Calculated properties

We ran DFT-r2SCAN on CaGe(PO₄)₂ (C2/c) and found that its electrons per atom (filled shells, O 2p) is 5.1 and its band centre from the valence band top (filled shells, O 2p) is -2.92 eV.
When Ta₃Nb₆Mo (P2₁/m) is calculated with DFT-r2SCAN, the electrons per atom (filled shells, Ta 5d) is 3.9, the band centre from the Fermi level (filled shells, Ta 5d) is -1.69 eV, the electrons per atom (filled shells, Nb 4d) is 4.3, the band centre from the Fermi level (filled shells, Nb 4d) is -1.76 eV, the electrons per atom (filled shells, Mo 4d) is 5.3 and the band centre from the Fermi level (filled shells, Mo 4d) is -1.90 eV.
When FeNi5 (Amm2) is calculated with DFT-r2SCAN, the electrons per atom (filled shells, Fe 3d) is 6.6, the band centre from the Fermi level (filled shells, Fe 3d) is -3.33 eV, the electrons per atom (filled shells, Ni 3d) is 8.8 and the band centre from the Fermi level (filled shells, Ni 3d) is -2.38 eV.
When Ca₃Zn₂Al₉ (Immm) is calculated with DFT-r2SCAN, the electrons per atom (filled shells, Zn 3d) is 9.9, the band centre from the Fermi level (filled shells, Zn 3d) is -7.84 eV, the electrons per atom (filled shells, Al 3p) is 2.6 and the band centre from the Fermi level (filled shells, Al 3p) is -3.10 eV.
We ran DFT-r2SCAN on Cu₂InSn (Amm2) and found that its electrons per atom (filled shells, Sn 5s) is 1.6, its band centre from the Fermi level (filled shells, Sn 5s) is -7.03 eV, its electrons per atom (filled shells, Sn 5p) is 2.7 and its band centre from the Fermi level (filled shells, Sn 5p) is -3.56 eV.
When Ca4O(PO4)2 (P21) is calculated with DFT-r2SCAN, the electrons per atom (filled shells, P 3p) is 1.0, the band centre from the valence band top (filled shells, P 3p) is -5.34 eV, the electrons per atom (filled shells, O 2p) is 5.2 and the band centre from the valence band top (filled shells, O 2p) is -2.74 eV.
When C₁₃H₁₀I₂N₂O (C2/c) is calculated with r2SCAN+rVV10, the electrons per atom (filled shells, N 2p) is 3.7, the band centre from the valence band top (filled shells, N 2p) is -5.86 eV, the electrons per atom (filled shells, I 5p) is 4.9 and the band centre from the valence band top (filled shells, I 5p) is -1.70 eV.
We ran DFT-r2SCAN on Sc₂FePt₃Si₄ (P4̄m2) and found that its electrons per atom (filled shells, Sc 3d) is 1.8, its band centre from the Fermi level (filled shells, Sc 3d) is -2.26 eV, its electrons per atom (filled shells, Fe 3d) is 6.8, its band centre from the Fermi level (filled shells, Fe 3d) is -2.42 eV, its electrons per atom (filled shells, Pt 5d) is 8.9 and its band centre from the Fermi level (filled shells, Pt 5d) is -4.85 eV.